Task: estimate the r²SCAN+SOC result for FeSi-type AlPt (+0.75% shear strain between [110] and [001]).
Answer: density of states within about 0.2 eV of the Fermi level 0.190 states/eV per atom, energy relative to the unstrained cell 0.207 meV/atom and shear stress 0.608 GPa